Within r²SCAN+rVV10, K2AgPBr6 (space group Fm-3m) is found to have a density of 3.89 g/cm³, an energy above competing phases of 61 meV/atom and a cohesive energy of 2.72 eV/atom. ZrCuSi (space group I4/mmm) was studied in PBEsol, where its phonon-limited resistivity at 300 K along the best direction equals 12.94 μΩ cm, its ratio of the highest to the lowest resistivity by direction equals 1.07, its phonon-limited resistivity at 77 K by Ziman's formula equals 1.45 μΩ cm, its rise of the phonon-limited resistivity with temperature at 300 K equals 0.39 % per K, its Drude lifetime of the electrons at 300 K equals 22.0 fs and its plasma energy in PBEsol equals 4.10 eV.